formula	symmetry	theory	modulus of elasticity in shear [GPa]	tensile modulus [GPa]
sodium tetrafluorobromate(III) (NaBrF4)	No. 140	PBE	9.6	25